Computed values

LiCu2BiS4 [I-42m], -0.75% biaxial strain in the (001) plane / DFT (r2SCAN) / density of states within about 0.2 eV of the Fermi level: 0.429 states/eV per atom / energy relative to the unstrained cell: 0.401 meV/atom / mean in-plane stress, positive in tension: -0.389 GPa
HfTaAl₄ [F-43m, No. 216], using the HfZrAl₄ cell parameters / DFT (PBEsol) / density of states within about 0.2 eV of the Fermi level: 0.493 states/eV per atom / Drude plasma energy (mean over directions): 4.053 eV / resistivity times mean free path, ρλ (mean over directions): 16.50 10⁻¹⁶ Ω m²
NbRh₂Pt [P4/mmm, No. 123] / AM05 / density of states within about 0.2 eV of the Fermi level: 0.670 states/eV per atom / mean Fermi velocity: 3.713 10⁵ m/s
InCu₅Sn₂ [Amm2, No. 38] / hybrid DFT (HSE06) (remark: doubtful) / density of states within about 0.2 eV of the Fermi level: 0.192 states/eV per atom
ordered Sn₀.₃₇₅Ge₀.₆₂₅ [P-4m2, No. 115], biaxially strained by -1.5% in the (110) plane / rSCAN / density of states within about 0.2 eV of the Fermi level: 0.028 states/eV per atom
A15 Mo₃Sn [Pm-3n, No. 223], biaxially strained by +1.6% in the (110) plane / DFT (PBEsol) / density of states within about 0.2 eV of the Fermi level: 0.610 states/eV per atom / energy relative to the unstrained cell: 10.05 meV/atom / mean in-plane stress, positive in tension: 6.075 GPa
ScTiPt4Al2 [P4/mmm], on the lattice of ScTiNi4Al2 / DFT (r2SCAN) / density of states within about 0.2 eV of the Fermi level: 0.515 states/eV per atom
cubic BaFeO₃ [Pm-3m, No. 221] / DFT (PBEsol) / density of states within about 0.2 eV of the Fermi level: 0.230 states/eV per atom / spin polarisation near the Fermi level: -23.28 % / largest spin moment on one atom: 2.837 μB
Ti₂ZrVGe₂ [P-4m2, No. 115], biaxially strained by -1% in the (001) plane / PBEsol+SOC / density of states within about 0.2 eV of the Fermi level: 0.869 states/eV per atom
Au₃AsTe₄ [I-42m, No. 121] / HSE12s / density of states within about 0.2 eV of the Fermi level: 0.201 states/eV per atom
Mo₄AlSiN₂ [P-6m2, No. 187] / v2-sregTM / density of states within about 0.2 eV of the Fermi level: 0.871 states/eV per atom
MoAs (molybdenum monoarsenide) [P-6m2, No. 187], -3% [0001] uniaxial strain / optB86b-vdW / density of states within about 0.2 eV of the Fermi level: 0.526 states/eV per atom / mean Fermi velocity: 4.820 10⁵ m/s / Drude plasma energy (mean over directions): 4.782 eV / Drude plasma energy (in the basal plane): 4.592 eV / Drude plasma energy (along c): 5.139 eV / resistivity times mean free path, ρλ (mean over directions): 12.12 10⁻¹⁶ Ω m²
Ta₂AlB [P6₃/mmc, No. 194] / DFT (r2SCAN) / density of states within about 0.2 eV of the Fermi level: 0.240 states/eV per atom
Ba4C3F [Pm-3m] / DFT (r2SCAN) / density of states within about 0.2 eV of the Fermi level: 1.421 states/eV per atom
CaHfPt₂ [P4/mmm, No. 123], using the CaHfNi₂ cell parameters / AM05 / density of states within about 0.2 eV of the Fermi level: 0.484 states/eV per atom / mean Fermi velocity: 6.454 10⁵ m/s
CaCuSiGe2 [I4mm] / MS0 / density of states within about 0.2 eV of the Fermi level: 0.207 states/eV per atom